alpha-germanium nitride | LDA | lattice constant a 8.165 Å | lattice constant c 5.903 Å | density 5.339 g/cm³ | mean distance to the nearest neighbour 1.821 Å | mean distance from Ge to its 4 nearest neighbours 1.828 Å [experimental value: a = 8.202, c = 5.941 Å (α), density = 5.25 g/cm³ (α)]
4H-tin disulfide | PBE+D3(BJ) | energy of formation -0.54 eV per atom [experimental value: SnS2 (P-3m1): formation enthalpy = -153.6 kJ/mol (298 K)]